Simulation summary

| crystal | case | method | remark | average defect-induced change in the initial-state O 1s binding energy of the same atoms [eV] |
|---|---|---|---|---|
| non-crystalline InGaZnO4 formed by cooling at 3 kelvin per picosecond | 16 non-hydroxyl O atoms (those within 4 Å of the defect) at interstitial H (charge +1; as a hydroxyl; nearest metals Ga at 2.3 Å, In at 2.5 Å, In at 2.8 Å, In at 3.1 Å and Zn at 3.2 Å) | DFT (r2SCAN) | not checked against measurements; a learned potential made the glass; without the cell's charged background, about 0.2 eV higher per unit of positive charge | 0.09 |